Within SCAN+rVV10, tetragonal FePt₄Zn in No. 123 is found to have a calculated E_g of 0.0 eV.
Within AM05, tetragonal Ag₉Cu in No. 83 is found to have a calculated E_g of 0.0 eV.
trigonal HfSnSe₂Te₂ in No. 156 (using the HfTiSe₂Te₂ cell parameters) was studied in r²SCAN+D3(BJ), where its calculated E_g equals 0.0 eV.
Within TM, trigonal In₃Ga₄BSb₈ in No. 156 (+2.4% [112̄0] uniaxial strain) is found to have a calculated E_g of 0.0 eV.